Simulation summary

crystal & symmetry & case & method & remark & electron affinity [eV] \\
\hline
CaMnCl6 & - & neutral Cl vacancy in a sheet, 32-atom cell & WC & - & 5.96 \\
BeZn2S3 & Imm2 & (010) surface plane, 5.5 Å thick film & MGGAC & - & 3.06 \\
KCl3 & P-1 & (001) surface plane, 22.8 Å thick film & PBEsol+D3(BJ) & - & 4.63 \\
CdSnCl6 & R-3 & (11-20) surface, 9.4 Å film & optB86b-vdW & - & 6.36 \\
BaBi2O6 & P-31m & (11-20) surface plane, 8.4 Å thick film & DFT-PBEsol & - & 5.95 \\
Cs2SnCl2I2 & I4/mmm & (100) surface plane, 8.3 Å thick film & PBEsol+D3 & - & 2.82 \\
HfPt4S2Se8 & Cm & two-dimensional structure, thickness 1 layer & HSE06+D3(BJ) & - & 4.38 \\
AgNO3 & P2_12_12 & (001) surface plane, 20.4 Å thick film & DFT-r2SCAN & - & 4.25 \\
InGaTe3 & Cc & (010) surface plane, 6.4 Å thick film & DFT-HSE06 & - & 4.36 \\
PbCd2SeTe2 & Cm & (010) surface, 4.5 Å film & DFT-r2SCAN & - & 3.34 \\
chalcopyrite ZnSnN2 & I-42d & (110) surface, 8.4 Å film & DFT-r2SCAN & - & 4.91 \\
CdHg2S3 & Imm2 & (100) surface plane, 12.4 Å thick film & HISS & - & 4.64 \\
ScCuOS & R-3m & (11-20) surface, 3.6 Å film & DFT-PBEsol & - & 3.69 \\
Rb2KAs & P6_3/mmc & (0001) surface plane, 10.7 Å thick film & DFT-r2SCAN & - & 1.53 \\
Ir2NiO6 & P4_2/mnm & (001) surface plane, 13.9 Å thick film & HISS & doubtful & 5.22 \\
Sb3AsS6 & - & neutral S monovacancy (site 5 of 6) in a sheet, cell size N_atoms = 40 & HISS & doubtful & 4.35 \\
Tl2ZrF6 & P-3m1 & (10-10) surface plane, 21.0 Å thick film & DFT-r2SCAN & - & 1.90 \\
Hf2PtSe3Te3 & - & substitutional S on the Se site (site 2 of 3) in a sheet, substituted fraction x = 1/9 & DFT (LDA) & - & 4.75 \\
SbSeCl & - & N substituting for Se in a sheet, 1 in 10 & HISS & doubtful & 6.48 \\
MgHg2Zn2Te5 & I-4m2 & (100) surface plane, 4.5 Å thick film & HSEsol & - & 3.35 \\
ZrTi2Sn2Se10 & C2/m & sheet, 2 layers & DFT (LDA) & - & 5.66 \\
Cs2HgSnTe4 & I-42m & (100) surface plane, 9.0 Å thick film & SG4 & - & 3.67 \\
FrK2NbO4 & I-42m & (100) surface plane, 13.0 Å thick film & DFT-PBEsol & - & 2.34 \\
BaInTaO5 & C2/c & (110) surface plane, 11.0 Å thick film & DFT-PBEsol & - & 2.83 \\
CsTlO2 & R-3m & (11-20) surface plane, 7.1 Å thick film & revTPSS & - & 2.19 \\
ordered Cs0.5Rb0.5Au & Amm2 & (110) surface plane, 12.1 Å thick film & DFT-r2SCAN & - & 2.08 \\
AlSiP3 & Pnma & (001) surface plane, 6.1 Å thick film & WC & - & 3.84 \\
La2NSeF & C2/m & (110) surface plane, 3.8 Å thick film & HISS & doubtful: the cells may differ in a second way, such as a distortion that only some of them made, so their differences needn't come from the stated change & 1.62 \\
double perovskite Ca2FeOsO6 & P21/c & (010) surface, 8.3 Å film & DFT-r2SCAN & doubtful: the run may have ended in a false, metastable or unconverged electronic or spin state & 4.82 \\
FeP4 & - & (110) slab, ~9 Å thick, outermost P replaced by As & HSE12 & - & 3.80 \\
CdAs2 & P2_1/c & (100) surface plane, 9.6 Å thick film & DFT-r2SCAN & - & 3.58 \\
Mg2Pb2Se3Te & P1 & (010) surface plane, 8.3 Å thick film & DFT (LDA) & - & 3.72 \\